Simulation summary

Q: What does DFT-r2SCAN give for a Ga_Al-Hf_Al pair in 2H-aluminium nitride (net charge -1 e)?
A: The Al Bader charge averaged over 2 atoms located 3.4 Å from the center of the defect is 2.41 e, the Bader charge of one N atom 3.4 Å from the defect center is -2.26 e, the Bader charge of one Al atom 3.7 Å from the defect center is 2.44 e, the Bader charge of one Al atom 3.9 Å from the defect center is 2.41 e, the N Bader charge averaged over 2 atoms located 4.2 Å from the center of the defect is -2.40 e and the Bader charge of one N atom 5.7 Å from the defect center is -2.40 e.

Task: estimate the r2SCAN on HSE06 geometries result for a Te_P-Vac_P pair in 3C-gallium monophosphide (charge +1, spin 1/2, about C1 symmetry, nucleus: Ga with 3 P at 2.37 to 2.38 Å, with the most spin) (remark: this charge is never the stable one).
Answer: ∫(ρ↑ − ρ↓) dV over the atom's Voronoi cell 0.389 electrons

Task: estimate the r2SCAN ΔSCF on r2SCAN+rVV10 geometries result for a surface Hf atom (bonded to 7 O, and to Br of the adsorbate; 2.2 Å below the adsorbate-free surface's top heavy atom; one of 2 alike) beside intact adsorbed SiBr4 on hydroxylated monoclinic HfO2(-111), with 2.3 terminal OH and 2.3 bridging OH per nm² (coverage 0.76 per nm²) (remark: its lab check passed, but had no case like this; partly dissociated, with a bond stretched by over 18%; its calibration, in a metal, may not carry over; at best metastable, as a reacted form is lower; less sure for a transition metal in a compound).
Answer: Hf 4f7/2 core-level binding energy (CLBE, from the surface's pre-adsorption vacuum level, aligned to one measured peak) 21.47 eV

Task: estimate the r2SCAN with HSE06 band edges result for Pt_i in ordered In0.125Al0.875N [Cm] (chemically ordered alloy, elemental reservoirs (Δμ_i = 0 for all species)) (remark: a lower state may be missing; not checked against measurements).
Answer: defect formation energy at mid-gap 5.64 eV and favored charge state for the Fermi level at the gap center 0.00 e

Q: What does G0W0@ωB97X-D3(BJ)//ωB97X-D3(BJ) give for gaseous BOCl2 (name: dichlorooxoboron) (remark: not checked against measurements)?
A: The ionization energy of occupied level 13, counted from the highest, degenerate levels grouped is 17.2 eV, the ionization energy of occupied level 14, counted from the highest, degenerate levels grouped is 17.7 eV, the ionization energy of occupied level 15, counted from the highest, degenerate levels grouped is 18.1 eV, the ionization energy of occupied level 16, counted from the highest, degenerate levels grouped is 26.2 eV, the ionization energy of occupied level 17, counted from the highest, degenerate levels grouped is 26.7 eV and the ionization energy of occupied level 18, counted from the highest, degenerate levels grouped is 26.9 eV.

Task: estimate the r2SCAN+rVV10 result for a single Au adatom on Mo(100) (remark: this method missed its lab check on metal adatoms; the slab's magnetism may be an artefact).
Answer: atomic adsorption energy with respect to the isolated atom (negative means binding) -4.529 eV

Q: What does PBE0-D3(BJ) on r2SCAN+rVV10 geometries give for one He atom in glassy Hf2Si2O5N2 (at the minimum-energy site of one simulation cell, centre 2.55 Å from the closest atom of the guest-free glass, closest contact He···O = 2.59 Å) (remark: not checked against measurements; a learned potential made the glass; a structure isn't fully relaxed)?
A: The energy of solution from the gas phase (negative if energetically favourable) is 0.08 eV.

Q: What does r2SCAN+rVV10 give for the band of the C-H stretch of CH bonded to two C and Hf (mixed with the O-H stretch of hydrogen-bonded OH bonded to Si; 11 modes per cell) at the reacting site after the step O-Hf(C5H5)2Cl* + H2O → O-Hf(C5H5)2(OH)* + HCl (earlier: HfCp2Cl2 binds at O-H and loses Cl as HCl) on α-cristobalite SiO2(101) with 4.9 single silanols per nm² (1.6 nm² cell) (remark: such values missed their lab check in r2SCAN+rVV10; the product may have lower forms)?
A: The intensity-weighted ⟨ν̃_harm⟩ is 3226 1/cm and the harmonic frequency with H replaced by D is 2386 1/cm.

Q: What does r2SCAN+rVV10//rev-vdW-DF2 give for the reaction Ir(CH2CHCH2)3* + O* → Ir(CH2CHCH2)2(CH2CCH2)* + OH* on Ir(111) precovered with 7.4 O per nm² (simulation cell of 1.61 nm² in the surface plane) (remark: the same calculation in rev-vdW-DF2 missed its lab check on clean surfaces' barriers; the barrier may be too low, as DFT didn't follow the whole path; it binds differently on the clean surface; the clean surface's cell may differ in width)?
A: The ΔE_a,app (covered − clean), with gas-phase reference states is 0.04 eV.

Task: estimate the rev-vdW-DF2 result for the reaction SiHCl3* → SiHCl2* + Cl* on Ni-terminated δ-Ni2Si(100) (axes b < a < c) precovered with 22.9 Ni per nm² (1.05 nm² cell) (remark: this method missed its lab check on clean surfaces' barriers; the saddle is mainly another motion than the bond's breaking).
Answer: activation energy of the reverse reaction from the separately adsorbed products 2.43 eV and TS energy vs. gas-phase reactant -0.77 eV

Q: What does RPBE give for fcc Rh Σ3(112)[1-10] symmetrical tilt grain boundary with Nb solute (areal solute density 1/0.71 nm⁻²) (remark: the same calculation in r2SCAN missed its lab check)?
A: The segregation energy at the most stable site, relative to a substitutional site in bulk Rh (negative = favorable segregation) is 0.08 eV.

Q: What does r2SCAN on r2SCAN+rVV10 geometries give for a surface Al atom (bonded to 2 O, and to F and C of the adsorbate; 0.1 Å above the adsorbate-free surface's top heavy atom) beside reacted CF2 (split into CF (on Al and O) and F (on Al)) on clean a-Al2O3 slab (surface coverage 0.90 nm⁻²) (remark: one small patch, and a learned potential made the glass; other products may be lower)?
A: The Bader charge on Al in the ground state is 2.45 e and the Bader atomic charge q(Al) in the core-hole final state, hole charge counted is 2.88 e.